| formula | system | method | remark | ⁶⁹Ga isotropic hyperfine coupling [MHz] | dipolar hyperfine coupling T(⁶⁹Ga) (A∥ = A_iso + 2T) [MHz] |
|---|---|---|---|---|---|
| gallium mononitride | Mn–F complex (Mn(Ga)–F(N)), charge +2, spin 2, about Cs symmetry, nucleus: Ga with 4 N at 1.93 to 1.95 Å, 3.25 Å from the atom with the most spin, mean of 2 alike | PBEsol on HSE06 geometries | the isotropic part lacks core polarization | 21.0 | 1.45 |